Calculated properties

| crystal | symmetry | system | functional | remark | result | observed |
|---|---|---|---|---|---|---|
| ordered chalcopyrite SnZnP2 | - | -2% (001) biaxial strain | HSE06 | - | theoretical minimum direct band gap 1.740 eV; median optical transition energy E_med 5.113 eV; elastic strain energy 6.877 meV/atom; mean in-plane stress σ_∥ (positive = tensile) -2.418 GPa | unstrained SnZnP2 (chalcopyrite, I-42d): band gap = 1.45 eV |
| Ru3Ni2Sc6 | Immm, No. 71 | - | PBEsol | - | formation energy -0.47 eV atom⁻¹ | - |
| V9Se8 | P1 | - | PET-OMAD-S (machine-learned potential) | - | shear modulus (VRH average) 58.16 GPa; E_Hill 146.0 GPa; Hill-averaged Poisson ratio 0.255; longitudinal acoustic velocity (polycrystalline average) 5.179 km s⁻¹; v_t (polycrystal) 2.970 km s⁻¹; θ_D from elastic constants 388.6 K | - |
| InCoCa | Pnma, No. 62 | at 1 GPa | PBEsol | - | density of states within about 0.4 eV of the Fermi energy 0.979 states/eV per atom | - |
| fluorite-type SiO2 | Fm-3m | - | r²SCAN+D3(BJ) | doubtful: it includes the strain energy of another functional's geometry | formation energy -1.67 eV atom⁻¹ | SiO2 (alpha, P3121): formation enthalpy = -910.94 kJ/mol, or -3.1471 eV/atom (298 K) |
| PtTiSe2Te2 | P-3m1, No. 164 | - | r²SCAN+rVV10 | - | density of states within about 0.2 eV of the Fermi energy 0.263 states/eV per atom | - |
| Hf2Mn | I4/mmm | - | r2SCAN | - | atomic volume 17.8 Å^3/atom | - |
| LiRbGeF6 | P312, No. 149 | - | r²SCANh | - | theoretical minimum direct band gap 8.444 eV | - |
| SnLa3N2 | I4/mmm, No. 139 | - | AM05 | - | theoretical E_g 0.00 eV | - |
| Al3Fe5 | Cmmm, No. 65 | - | r2SCAN | doubtful: it relaxed to a cell whose proportions differ from the given one's by over 8% | formation energy -0.16 eV atom⁻¹ | - |
| Mn2SrTe3 | P-3m1, No. 164 | - | optB88-vdW | not the ground state | density of states within about 0.2 eV of the Fermi energy 0.148 states/eV per atom; degree of spin polarisation around E_F 6.60 %; maximum spin magnetic moment on a single atom 4.605 μ_B | - |
| Co6NiSn2Si2 | P3m1 | - | PBEsol | - | formation energy -0.24 eV atom⁻¹ | - |